Computed values

compound & symmetry & system & method & remark & result \\
\hline
(110)-oriented Mg$_3$Ir$_5$Si$_2$ surface & P4/mbm & - & DFT-r2SCAN & - & ΔE_CO* (r2SCAN) -2.158 eV \\
Na$_3$Y(CO$_3$)$_3$ & Ama2 & - & DFT-HSE06 & - & theoretical E$_g$^SOC 6.97 eV \\
La$_{16}$IrPd$_{31}$B$_{32}$C$_{16}$ & I$\bar{4}$2m & - & DFT-r2SCAN & - & formation energy -0.58 eV atom⁻¹ \\
AgBS$_2$ & I$\bar{4}$2d & magnesium dopant on a boron site & a hydrogen-like model (on r²SCAN's band mass) & a hydrogen-like estimate & acceptor ionisation energy (E$_A$ − E$_V$) 0.13 eV; depth of the defect's deepest level from the nearer band edge 0.13 eV \\
(001)-oriented TaNiSi surface & Pnma & spin-paired calculation & DFT-r2SCAN & - & E$_{surf}$ 2.82 J/m² \\
(112)-oriented Ta$_7$Mo$_5$ surface & P4/mmm & - & DFT-r2SCAN & - & E$_{vac}$ − E$_F$ 4.31 eV \\
(211)-oriented Hf$_2$Ga surface & I4/mcm & - & DFT-r2SCAN & - & E$_{vac}$ − E$_F$ 4.21 eV \\
KNaPrNbO$_5$ & P4/nmm & - & DFT-r2SCAN & - & ρ$_{calc}$ 4.55 g/cm³; energy above the lowest-energy combination of other phases -22 meV per atom \\